DFT results

PBE+rVV10L run on Ti2SnPb3O9 (space group #8) finished: conduction-band effective mass = 1.24 m_e